Simulation summary

compound, symmetry, case, theory, remark, result
Co1 Ni3 Si4, R3, -, rev-vdW-DF2, -, density of states within about 0.2 eV of the Fermi energy 0.279 states/eV per atom
TiNbCSi, R3m, at 6 GPa, LDA, -, density of states within about 0.2 eV of the Fermi energy 0.588 states/eV per atom; average Fermi velocity 4.216 10⁵ m/s
Ga2 Pt2 Sr1 Ti1, Imm2, at 2 GPa, PBEsol, -, density of states within about 0.2 eV of the Fermi energy 0.663 states/eV per atom
Al2 C2 Mo3 Ti1, P3m1, +2% [0001] uniaxial strain, LDA, "doubtful: the k-mesh, or the interpolation on it, may be too coarse", density of states within about 0.2 eV of the Fermi energy 0.398 states/eV per atom